When a S interstitial defect in Ni2Si (dinickel silicide) (space group No. 62) (other low-energy configuration (not the ground-state site), S next to 4 Ni and 2 Si, Si host atoms pushed off lattice sites, d = 1.04 Å to nearest ideal Si site) is calculated with r2SCAN meta-GGA, the shortest S-Ni distance is 2.03 Å and the shortest S-Si distance is 2.05 Å.